{"formula": "Be3Mn(111) surface", "sg": "Pm-3m", "case": "7.4 Å thick layer", "xc": "DFT-r2SCAN", "total magnetic moment per atom [μB/atom]": 0.5}
{"formula": "Ru2FePb", "sg": "Fm-3m", "xc": "LDA (VWN)", "total magnetic moment per atom [μB/atom]": 1.0}
{"formula": "IrCo(001) surface", "sg": "C2/m", "case": "17.3 Å thick layer", "xc": "RPBE", "total magnetic moment per atom [μB/atom]": 0.8}
{"formula": "RhCuF8(100) surface", "sg": "Imm2", "case": "9.3 Å thick layer", "xc": "DFT-HSE06", "total magnetic moment per atom [μB/atom]": 0.3}
{"formula": "CrAlO2Cl2", "sg": "Pmm2", "case": "sheet, 2 layers", "xc": "DFT-PBE", "total magnetic moment per atom [μB/atom]": 0.5}
{"formula": "Fe2Co6PdPtNi6", "sg": "I-42m", "xc": "DFT-PBEsol", "total magnetic moment per atom [μB/atom]": 1.2}
{"formula": "CoPd", "sg": "R-3m", "observed": "CoPd (phase not stated): saturation moment per atom 1.16 μB", "xc": "DFT-PBEsol", "total magnetic moment per atom [μB/atom]": 1.1}
{"formula": "Ga3FeO6", "sg": "R3", "xc": "r2SCAN+rVV10", "total magnetic moment per atom [μB/atom]": 0.5}